compound; system; theory; remark; energy change from the starting configuration at s = 0.27 Å [meV per 10-atom cell]; energy change from the starting configuration at s = 0.54 Å [meV per 10-atom cell]; energy change from the starting configuration at s = 0.81 Å [meV per 10-atom cell]; energy change from the starting configuration at s = 1.05 Å [meV per 10-atom cell]; energy change from the starting configuration at s = 1.35 Å [meV per 10-atom cell]
a CuInP2S6-type monolayer of CuGaP2S6; uniform polarization reversal at fixed lattice, starting with the dipole pointing up, s is the path length over all atoms; r²SCAN+rVV10; not checked against measurements; 31.0; 91.2; 152.7; 196.3; 217.4